Computed values

Task: estimate the r²SCAN result for TaCoGe (0 0 1) (Pnma) (Co termination above Ge).
Answer: work function Φ 4.54 eV

Q: What does r²SCAN give for C14 TiFe₂ (0001) (Ti termination above 3 Fe)?
A: The work function Φ is 3.07 eV.

Task: estimate the r²SCAN result for the (001) surface of TaNb5C4 (C2/m) (ending in Nb over C).
Answer: work function Φ 4.03 eV

Q: What does r²SCAN give for kappa-phase Zr₉Mo₄B (10-10) (a half-occupied layer of Zr termination above B)?
A: The work function Φ is 3.63 eV.

Q: What does r²SCAN give for the (0001) surface of MgZr3C2 (P63/mmc) (ending in Zr over C)?
A: The work function Φ is 4.54 eV.

Task: estimate the r²SCAN result for CaFe₄Al₈ (1 0 0) (I4/mmm) (CaAl₄ termination above Al).
Answer: work function Φ 4.05 eV

Task: estimate the r²SCAN result for TbAl₂Si₂ (10-10) (P-3m1) (Tb termination above AlSi).
Answer: work function Φ 2.75 eV

Q: What does r²SCAN give for ZnMn₄O₈ (0001) (R-3m) (Zn termination above 4 O)?
A: The work function Φ is 4.64 eV.

Task: estimate the r²SCAN result for Y₂AgAu₃Al₄ (1 0 0) (P-4m2) (YAgAuAl₂ termination above YAu₂Al₂).
Answer: work function Φ 4.26 eV

Q: What does r²SCAN give for Pt₈In₂As (1 0 1) (P4/mmm) (Pt termination above In)?
A: The work function Φ is 4.73 eV.

Task: estimate the r²SCAN result for L21 Co₂TiAl (1 0 0) (a half-occupied layer of Co termination above TiAl).
Answer: work function Φ 4.29 eV

Q: What does r²SCAN give for Ni₅Pt₆ (-2 1 1) (P1) (Ni₅Pt₆ termination above Ni₅Pt₆)?
A: The work function Φ is 5.10 eV.

Task: estimate the r²SCAN result for the (100) surface of Hf2Zr2C3 (C2/m) (ending in half a plane of C over Zr).
Answer: work function Φ 4.78 eV

Task: estimate the r²SCAN result for Nb₄B₃C₂ (0 1 0) (Cmcm) (NbC termination above NbC and Nb).
Answer: work function Φ 3.15 eV

Q: What does r²SCAN give for the (101) surface of NbPd6Au (P4/mmm) (ending in PdAu over 2 Pd)?
A: The work function Φ is 4.87 eV.

Task: estimate the r²SCAN result for lutetium nickelate (0 1 0) (Imma) (LuO termination above O).
Answer: work function Φ 3.40 eV

Q: What does r²SCAN give for La₂Rh₃IrGe₄ (1 0 0) (P-4m2) (LaRhIrGe₂ termination above LaRh₂Ge₂)?
A: The work function Φ is 4.09 eV.

Q: What does r²SCAN give for Sr₃GaAlSn₂ (0 1 1) (Imm2) (Sr termination above Sn and Al)?
A: The work function Φ is 2.63 eV.

Task: estimate the r²SCAN result for Sc₃AlO (1 1 1) (Pm-3m) (O termination above Sc₃Al).
Answer: work function Φ 4.36 eV

Task: estimate the r²SCAN result for rhodium monoboride (10-12) (P6₃/mmc) (Rh termination above 2 B).
Answer: work function Φ 4.99 eV

Task: estimate the r²SCAN result for bismuth iridate (1 1 1) (Fd-3m) (3 O termination above O).
Answer: work function Φ 5.75 eV

Task: estimate the r2SCAN+rVV10 result for Ge₃SbSe₆ (1 0 -1) (P2₁/m) (Se termination above Sb, Se and GeSe).
Answer: work function Φ 4.83 eV

Task: estimate the r²SCAN result for the (100) surface of A15 Nb3Pt (Pm-3n) (ending in Nb over Nb2Pt).
Answer: work function Φ 3.77 eV

Task: estimate the r²SCAN result for YMg₁₁Pd (0 1 0) (C2/m) (2 Mg termination above 2 Mg and 2 Mg).
Answer: work function Φ 3.91 eV